When Nb replacing Hf (NbHf) in t-hafnium(IV) oxide (doped at 1 in 8, biaxially strained by -2% in the (001) plane) is calculated with PBEsol (remark: doubtful), the largest local spin magnetic moment μ_spin is 0.453 μ_B.
When ScAl3N4 (P-43m) is calculated with PBEsol, the density is 3.323 g/cm³, the average nearest-neighbour interatomic distance is 1.933 angstrom, the lattice parameter a is 4.497 angstrom, the average bond length from Al to its 4 closest atoms is 1.917 angstrom and the average bond length from Sc to its 4 closest atoms is 2.044 angstrom.
We ran PBE on the neutral P self-interstitial (P_{i}) in gallium monophosphide (GaP) (C2/m) (36-atom supercell at -1% (11-20) epitaxial strain) and found that its computed largest gap near E_F is 0.220 eV and its computed energy gap between occupied and unoccupied states is 0.000 eV. Experimentally, undoped GaP (phase not stated) has a band gap of 2.26 eV (indirect, approximate).
We ran r2SCAN on TiNbRuAl2(110) surface (I4mm) (8.7 Å thick film) and found that its γ_surf is 1.94 J m⁻².
We ran PET-OMat-S (machine-learned potential) on Pb2SeTe (R-3m) and found that its ΔH_f is -0.49 eV/atom.
We ran rev-vdW-DF2 on neutral Sn on the Ge site (SnGe) in Sn4C3Ge (R3m) (32-atom cell, μ_i = μ_i(pure element)) (remark: doubtful: it includes the strain energy of another functional's geometry) and found that its defect formation energy is 0.91 eV.
We ran PBE on CoNiGe2 (Pmc21) and found that its cell volume per atom is 13.5 A^3/atom.
We ran rSCAN on the (001) surface of β-TaNO (P21/c) (10.2 Å film) and found that its electron affinity (EA) is 5.12 eV.
When Sn replacing In (SnIn) in CuPt-type InAlP2 (sublattice concentration 1/7) is calculated with PBEsol, the substitution energy E_sub is 1.09 eV.
We ran TPSS on the (11-20) surface of Pb2SSe (R3m) (8.4 Å film) and found that its ionization potential (IP) is 4.54 eV.
When Cd replacing In (CdIn) in InAl2P3 (P3m1) (biaxial ε_∥ = -2.4% in (0001) ({111} in cubic indices), 1/4 substitution) is calculated with revTPSS (remark: doubtful: it includes the strain energy of another functional's geometry), the substitution energy E_sub is 0.74 eV.
We ran HSE06 on the (001) surface of stishovite (SiO2) (P42/mnm) (6.7 Å film) and found that its electron affinity (EA) is 3.67 eV. Measurements on SiO2 (phase not stated) find an electron affinity of 0.9 eV.
We ran r2SCAN on sphalerite-type cadmium(II) selenide(110) surface (8.7 Å thick film) and found that its average nearest-neighbour interatomic distance is 2.605 angstrom, its distance between the top and bottom atomic planes of the slab is 6.932 angstrom and its minimum atomic pair distance r_min is 2.597 angstrom.
When Hf replacing Ta (HfTa) in chromium(III) tantalate (CrTaO4) (Cmmm) (in-plane biaxial strain of -3%, (001)-oriented ({001} in the tetragonal setting), 1 of 4 sites doped) is calculated with PBE, the lattice parameter a is 6.324 angstrom, the b lattice parameter is 6.441 angstrom, the c-axis length is 3.140 angstrom, the average distance from the impurity site to the 6 nearest atoms is 2.057 angstrom and the relative variation of the volume per atom is 0.182 %.
We ran PBE+D3(BJ) on a sheet of Fe2AsI (P4mm) (1 layer) and found that its ΔH_f is 0.15 eV/atom.
When the (10-10) surface of InAlO3 (P63/mmc) (5.6 Å film) is calculated with MACE-MPA-0 (machine-learned potential), the γ_surf is 0.75 J m⁻².
When Li2AlInTe4 (I-4) is calculated with PBEsol, the cell volume per atom is 31.0 A^3/atom.
We ran SevenNet-l3i5 (machine-learned potential) on a neutral C vacancy defect (VC) (next to 3 Al and 3 Hf) in Al4Hf2C5 (R-3m) (33-atom cell, μ_i = μ_i(pure element)) and found that its defect formation energy is 1.11 eV.
We ran PBE on BaPSe3 (P21/c) and found that its minimum atomic pair distance r_min is 2.204 angstrom.
When Al3InP2As2 (Fmm2) is calculated with SevenNet-l3i5 (machine-learned potential), the highest Γ-point phonon frequency of the simulation cell is 396.5 cm⁻¹ and the formation energy referenced to the P-4m2 phases of In2PAs and Al2PAs is 1.224 meV per atom.
When Ba2SrPbO (P4/mmm) is calculated with MACE-MPA-0 (machine-learned potential), the ΔH_f is -1.43 eV/atom.
We ran PBE+D3(BJ) on a neutral O vacancy defect (VO) in cubic spinel cadmium indium oxide (28-atom simulation cell) and found that its computed energy gap between occupied and unoccupied states is 0.161 eV.
We ran PBEsol on TiGe2O6(001) surface (C2) (17.3 Å thick film) and found that its average nearest-neighbour interatomic distance is 1.763 angstrom, its distance between the top and bottom atomic planes of the slab is 15.03 angstrom and its minimum atomic pair distance r_min is 1.740 angstrom.
When CoNiO3 (R-3) is calculated with PBEsol, the electronic density of states near the Fermi level (within about 0.4 eV) is 0.534 states/eV per atom, the spin polarisation in the vicinity of the Fermi level is 43.70 % and the largest local spin magnetic moment μ_spin is 0.751 μ_B.